Compound & Space group & Functional & Result \\
\hline
CoIr$_2$La$_8$ & No. 12 & r2SCAN & states at the Fermi level per eV per atom of its element (La 5d) 0.79; states at the Fermi level per eV per atom of its element (La 4f) 0.081; states at the Fermi level per eV per atom of its element (Co 3d) 0.42; states at the Fermi level per eV per atom of its element (Ir 5d) 0.12 \\
Ba2Pd & Pnnm & r2SCAN & states at the Fermi level per eV per atom of its element (Ba 5d) 0.33; states at the Fermi level per eV per atom of its element (Pd 4d) 0.027 \\
RhSc$_8$ & No. 139 & r2SCAN & states at the Fermi level per eV per atom of its element (Sc 3d) 0.92; states at the Fermi level per eV per atom of its element (Rh 4d) 0.16 \\
PdPtSb4 & P21/c & r2SCAN & states at the Fermi level per eV per atom of its element (Pd 4d) 0.079; states at the Fermi level per eV per atom of its element (Pt 5d) 0.079; states at the Fermi level per eV per atom of its element (Sb 5s) 0.023; states at the Fermi level per eV per atom of its element (Sb 5p) 0.21 \\
Ba$_5$Pd$_2$Zn$_5$ & No. 12 & r2SCAN & states at the Fermi level per eV per atom of its element (Ba 5d) 0.97; states at the Fermi level per eV per atom of its element (Pd 4d) 0.13; states at the Fermi level per eV per atom of its element (Zn 3d) 0.005 \\
Ca2Rh3Ir2B4 & Fmmm & r2SCAN & states at the Fermi level per eV per atom of its element (Ca 3d) 0.18; states at the Fermi level per eV per atom of its element (Rh 4d) 0.27; states at the Fermi level per eV per atom of its element (Ir 5d) 0.44; states at the Fermi level per eV per atom of its element (B 2p) 0.37 \\
P$_3$Pt$_7$ScY$_2$ & No. 119 & r2SCAN & states at the Fermi level per eV per atom of its element (Y 4d) 0.42; states at the Fermi level per eV per atom of its element (Sc 3d) 0.17; states at the Fermi level per eV per atom of its element (Pt 5d) 0.31; states at the Fermi level per eV per atom of its element (P 3p) 0.25 \\
AuLaNi$_4$ & No. 216 & r2SCAN & states at the Fermi level per eV per atom of its element (La 5d) 0.37; states at the Fermi level per eV per atom of its element (La 4f) 0.061; states at the Fermi level per eV per atom of its element (Ni 3d) 0.90; states at the Fermi level per eV per atom of its element (Au 5d) 0.061 \\